Simulation summary

We ran r²SCAN on an iridium interstitial (Ir_i) in 4H-SiC (in its lowest form at each charge) (remark: not checked against measurements) and found that its lowest principal value of the elastic dipole (positive if it expands the crystal) (charge +1, Fermi level at the valence band top) is 25.3 eV, its middle principal value of the elastic dipole (positive if it expands the crystal) (charge +1, Fermi level at the valence band top) is 31.4 eV and its highest principal value of the elastic dipole (positive if it expands the crystal) (charge +1, Fermi level at the valence band top) is 34.1 eV.